Calculated properties

The H_i-N_i associate in GaN (total spin moment of 0 μB in the +2 charge state and 1 μB in the +1 charge state) was studied in HSE06 (remark: the pair isn't bound at some charges), where its transition level above valence band (+2/+1) equals 0.08 eV and its transition level below conduction band (+2/+1) equals 3.13 eV. The Si_Zr-O_i associate in monoclinic ZrO2 (charge -1, spin 1/2, about C1 symmetry, nucleus: Zr with 7 O at 2.08 to 2.21 Å, 3.28 Å from the atom with the most spin) was studied in PBEsol on HSE06 geometries (remark: this charge is never the stable one), where its quadrupole coupling eQVzz/h of ⁹¹Zr equals 32.9 MHz and its net spin on the atom (in its Voronoi cell) equals 0.004 electrons. Cl interstitial in amorphous Ga-Zn-O (Ga:Zn = 1:1) (averaged over sites) was studied in HISS (remark: a learned potential made the glass; not checked against measurements; a lower hop is often missed; one hop doesn't show how mobile it is), where its lowest single-hop barrier (charge -1, Cl moves to another place) equals 1.37 eV. a single Ta adatom on free-standing pristine monolayer 1H-WSe2 under 6% biaxial tensile strain was studied in rev-vdW-DF2 on r²SCAN+rVV10 geometries (remark: the same calculation in r2SCAN+rVV10 missed its lab check), where its binding energy (at its deepest site, against the free atom, positive if bound) equals 6.74 eV and its energy relative to the free atom (at the transition state for passing through) equals -2.15 eV.